With r2SCAN, we obtain for an O atom (bonded to 2 In, 1 Ga and 1 Zn; 2.69 Å from the defect) at interstitial H (charge -1; as H on metal; nearest metals Zn at 1.7 Å, In at 1.8 Å, In at 2.7 Å, Zn at 3.3 Å and In at 3.4 Å) in a-InGaZnO (In:Ga:Zn = 1:3:6) (remark: not checked against measurements; a learned potential made the glass; usually not the lowest form at this charge; without the cell's charged background, about 0.2 eV higher per unit of positive charge; with the core hole its sign may differ) an initial-state ΔBE(O 1s) vs. the O mean in the defect-free film of -0.36 eV and an initial-state oxygen 1s core-electron binding energy minus that of the same atom without the defect of -0.26 eV.
Calculations on the reaction OH* + aniline → NHPh* + H2O on amorphous Ta2O5 with 4.7 OH per nm² (1.27 nm² cell) with HSE06-D3(BJ)//r²SCAN+rVV10 (remark: not checked against measurements; one patch of a glass that a learned potential made; the slab has a lower form) yield an energy of the adsorbed products relative to the separated reactants of -0.49 eV, an energy of the separated products relative to the separated reactants of 0.03 eV and a product desorption energy of 0.52 eV.